First-principles data

| crystal | system | functional | result |
|---|---|---|---|
| zb-ZnS:Ca with Ca on 4.17% of cation sites | cell and ions relaxed to zero stress, single Zn46Ca2S48 SQS cell | r2SCAN+rVV10 | Q_Bader(Zn), mean 0.96 e; Q_Bader(Ca), mean 1.50 e; Q_Bader(S), mean -0.99 e |
| ZB ZnO containing gallium dopants on 8.33% of cation sites and compensating cation vacancies at a site fraction of 4.17% | cell and ions relaxed to zero stress, single Zn42Ga4O48 SQS cell | r2SCAN+rVV10 | Q_Bader(Zn), mean 1.28 e; Q_Bader(Ga), mean 1.91 e; Q_Bader(O), mean -1.28 e |